DFT results

According to r2SCAN molecular dynamics, one impact of a neutral 25 eV Ar atom on (101) surface of α-cristobalite (SiO2) with 4.9 F nm⁻² (incident along the normal, on a line that passes 0.67 Å from F 0.9 Å above the top and 1.21 Å from Si 0.6 Å below the top, slab at 0 K) (remark: one trajectory, not a mean) has a greatest depth of the Ar (below the host's highest atom, negative above it) of -0.54 Å, a closest approach of the projectile to any F atom of 1.59 Å, a closest approach of the projectile to any O atom of 2.12 Å, a closest approach of the projectile to any Si atom of 2.26 Å, a greatest recoil energy of any of the slab's Si atoms of 7.38 eV and a greatest recoil energy of any of the slab's O atoms of 4.91 eV.